A Ti-for-Sn substitution (Ti_Sn) in Hf₂SnGeO₈ (Cmm2, #35) (1 in every 4 substituted) was studied in GAM, where its substitution energy equals -3.20 eV.

A Zr-for-Sc substitution (Zr_Sc) in rock-salt ScN (Fm-3m, #225) (1 in every 16 substituted) was studied in PBEsol, where its substitution energy equals -0.43 eV.

Se substituting for O in O1-NiO2 (P-3m1) (1 in 18) was studied in rVV10, where its substitution energy equals 1.37 eV.

An In-for-Al substitution (In_Al) in a sheet of AlAsSiS (1 in every 12 substituted) was studied in LDA (remark: doubtful: it includes the strain energy of another functional's geometry), where its substitution energy equals 0.81 eV.

A Ge-for-P substitution (Ge_P) (site 5 of 8) in In₇GaP₈ (Cm, #8) (1 in every 16 substituted) was studied in r2SCAN, where its substitution energy equals 1.58 eV.

A Zr-for-Ca substitution (Zr_Ca) in CaAg₂ (Imma, #74) (1 in every 8 substituted) was studied in HSE06 (remark: doubtful), where its substitution energy equals 1.94 eV.

A B-for-C substitution (B_C) (site 2 of 2) in HfNb₂Ti₃C₆ (C2/m, #12) (1 in every 18 substituted) was studied in r2SCAN, where its substitution energy equals 0.74 eV.

A Li-for-Mg substitution (Li_Mg) in Ca₂MgPt₄Al₃ (P-4m2, #115) (1 in every 4 substituted) was studied in AM05 (remark: doubtful: it includes the strain energy of another functional's geometry), where its substitution energy equals 0.25 eV.

A Ga-for-Sn substitution (Ga_Sn) in Cs₂ZnSnTe₄ (I-42m, #121) (1 in every 4 substituted) was studied in LDA (remark: doubtful: it includes the strain energy of another functional's geometry), where its substitution energy equals 0.26 eV.

Sr substituting for Ca in CaPdBN (P4/nmm) (1 in 16) was studied in rVV10 (remark: doubtful: it includes the strain energy of another functional's geometry), where its substitution energy equals 0.31 eV.

A Ge-for-Sn substitution (Ge_Sn) (site 1 of 2) in Pd₁₂CuSn₃ (P4/mmm, #123) (1 in every 6 substituted) was studied in PBEsol, where its substitution energy equals 0.47 eV.

A Ni-for-Pb substitution (Ni_Pb) (site 1 of 2) in Pb₃O₄ (Pbam, #55) (1 in every 12 substituted) was studied in PBEsol, where its substitution energy equals 1.45 eV.

Within vdW-DF, Cu substituting for Fe (next to 4 Co, 4 Fe, 2 Ni and 2 Pt) in Fe4CoPtNi2 (Pmm2) (1 in 16) (remark: doubtful: it includes the strain energy of another functional's geometry) is found to have a substitution energy of 0.42 eV.

Ba substituting for Cs (site 2 of 2) in Cs2GeSe4 (C2/m) (1 in 12) was studied in PET-OMat-S (machine-learned potential), where its substitution energy equals -1.31 eV.

A Hf-for-Nb substitution (Hf_Nb) (next to 13 Nb and 1 Pd) in Nb₂Pd (P4/nmm, #129) (1 in every 16 substituted) was studied in rev-vdW-DF2 (remark: doubtful: it includes the strain energy of another functional's geometry), where its substitution energy equals 0.24 eV.

Within HSE06, a P-for-N substitution (P_N) (site 5 of 8) in YSc₄In₃N₈ (Pm, #6) (1 in every 16 substituted) (remark: doubtful: it includes the strain energy of another functional's geometry) is found to have a substitution energy of 2.33 eV.

Within r2SCAN+SOC, a Pt-for-Cu substitution (Pt_Cu) in L12 AuCu₃ (Pm-3m, #221) (1 in every 24 substituted) (remark: doubtful: it includes the strain energy of another functional's geometry) is found to have a substitution energy of -0.23 eV.

Sb substituting for Ge (site 2 of 2) in Sn2GeSi5 (P3m1) (1 in 6) was studied in r2SCAN, where its substitution energy equals 0.75 eV.

Within PBEsol, a Pb-for-Sn substitution (Pb_Sn) (site 5 of 5) in Sn₅Ge₈C (Cm, #8) (1 in every 15 substituted) is found to have a substitution energy of 0.66 eV.

Within WC, a La-for-Ba substitution (La_Ba) in Ba₂Pt₄Ga₃Sb (C222, #21) (1 in every 6 substituted) (remark: doubtful: it includes the strain energy of another functional's geometry) is found to have a substitution energy of -0.52 eV.

A Ti-for-Mn substitution (Ti_Mn) (site 1 of 3) in MnGa (R-3m, #166) (1 in every 13 substituted) was studied in PET-OMat-S (machine-learned potential), where its substitution energy equals -0.36 eV.

A P-for-O substitution (P_O) in melilite-type Sr₂MnGe₂OS₆ (1 in every 4 substituted) was studied in r2SCAN (remark: not the ground state; doubtful), where its substitution energy equals 5.04 eV.

A Ta-for-Ti substitution (Ta_Ti) in CaTi₂O₄ (Cmcm, #63) (1 in every 12 substituted) was studied in r2SCAN+SOC (remark: doubtful: it includes the strain energy of another functional's geometry), where its substitution energy equals 2.25 eV.

Within PBEsol, an In-for-Ge substitution (In_Ge) in Ti₂Ge (I4/mcm, #140) (1 in every 8 substituted) is found to have a substitution energy of 2.36 eV.

Ag substituting for Ir in Ir2ZnAl (P4/mmm) (1 in 16) was studied in PBEsol, where its substitution energy equals 0.90 eV.

Within LDA, a Zn-for-Ga substitution (Zn_Ga) (site 1 of 7) in Ga₇P₂Sb₅ (Cm, #8) (1 in every 21 substituted) (remark: doubtful: it includes the strain energy of another functional's geometry) is found to have a substitution energy of 0.62 eV.

Al substituting for Zn in Sc3Cu2Zn (P4/mmm) (1 in 4) was studied in PBEsol, where its substitution energy equals -0.17 eV.

As substituting for N (next to 4 Ga) in Ga4AlN5 (Imm2) (1 in 25) was studied in TM (remark: doubtful: it includes the strain energy of another functional's geometry), where its substitution energy equals 2.90 eV.

A Cl-for-Br substitution (Cl_Br) (site 2 of 2) in KTl₂Br₃ (C2/m, #12) (1 in every 15 substituted) was studied in PET-OMat-S (machine-learned potential), where its substitution energy equals -0.37 eV.

Within r2SCAN+rVV10, a Pb-for-Al substitution (Pb_Al) (site 4 of 6) in GaAl₃As₄ (R3m, #160) (1 in every 18 substituted) is found to have a substitution energy of 2.28 eV.

An Ag-for-Pd substitution (Ag_Pd) in Hf₄PdGa (P4/mcc, #124) (1 in every 4 substituted) was studied in PET-OMat-S (machine-learned potential), where its substitution energy equals 1.72 eV.

Within PBEsol, Ba substituting for Cs in Cs2Li2HfSe4 (C222) (1 in 8) is found to have a substitution energy of 0.37 eV.